Computed values

According to HSE06@PBE, LaH2F (#191) (+0.8% uniaxial strain along [11-20]) has a calculated band gap of 3.2 eV.
According to HSE06 hybrid DFT, ZrHfO4 (#65) (+0.5% biaxial strain in the (001) plane) has a calculated band gap of 5.2 eV.
According to r2SCAN meta-GGA, GaIn7PSb7 (#8) has a calculated band gap of 0.0 eV.
According to GGA-PBEsol, AuNi3 (Pmmm) has a calculated band gap of 0.0 eV.
Experimentally, TiO2 (phase not stated) has a band gap of 3.2 eV (pure). According to DFT-LDA, fluorite TiO2 (Fm-3m) has a calculated band gap of 1.0 eV.
According to HSE03, a 2D sheet of IrCoCl6 (+2.25% biaxial strain in its plane) has a calculated band gap of 2.1 eV.
At the HSE03 level, In4NP3 (#160) shows a calculated band gap of 0.0 eV.
At the r2SCAN meta-GGA level, Th2CeO6 (Immm) (+1.6% uniaxial strain along [001], other dimensions held) shows a calculated band gap of 2.1 eV.
At the r2SCAN+D3(BJ) level, AlCuAg2 (#119) shows a calculated band gap of 0.0 eV.
Experimentally, Si0.7Ge0.3 (alloy, amorphous) has an optical gap of 1.5 eV (film, hydrogenated (a-SiGe:H), Tauc plot). At the GFN1-xTB (tight binding) level, Ge3Si7 (R3m) (+3% biaxial strain in the (0001) plane) shows a calculated band gap of 0.2 eV.
According to RPBE, SnAgNi2 (#225) has a calculated band gap of 0.0 eV.
At the HSE06@PBE level, GeBr4 (P-43m) (+3% biaxial strain in the (001) plane) shows a calculated band gap of 3.6 eV.